Simulation summary

[PBEsol on HSE06 geometries] wurtzite ZnO (P63mc), F on O's site next to N on O's site, charge +1, spin 1/2, about Cs symmetry, nucleus: Zn with 1 N at 1.94 Å and 3 O at 1.98 to 1.99 Å, 1.94 Å from the atom with the most spin (remark: the isotropic part lacks core polarization): isotropic part of the zinc-67 hyperfine coupling = -17.9 MHz, b(⁶⁷Zn) (hyperfine convention A∥ = a + 2b) = -3.01 MHz